When CuTlIn (#216) is calculated with PBEsol, the heat of formation is 0.1 eV per atom.